r²SCAN on r²SCAN+rVV10 geometries run on 2H-MoTe2:As (P63/mmc, [As] = 5.4×10²⁰ cm⁻³, 2.08% of Te sites), bulk layered crystal, periodic array of neutral dopants, at the undoped r2SCAN+rVV10 lattice, no spin-orbit coupling (remark: the same calculation in HSE06 missed its lab check) finished: hole optical effective mass along c from the rigid bands of the pristine host at equal carrier density = 2.08 mₑ, optical mass m*_opt normal to c (undoped host, rigid bands, same hole concentration) = 1.04 mₑ
TASK on r²SCAN geometries run on yttrium-doped R3m InGaZnO4 with a dopant concentration of 3.1×10²¹ cm⁻³ (25% of the zinc sites), crystal with Ga and Zn in separate layers, periodic array of neutral dopants, at the undoped r2SCAN lattice, no spin-orbit coupling (remark: the same calculation in HSE06 missed its lab check) finished: optical effective mass along the c axis (undoped host, rigid bands, same electron concentration) = 1.07 mₑ, in-plane (⊥ c) electron optical mass for the rigid-band host at equal carrier concentration = 0.549 mₑ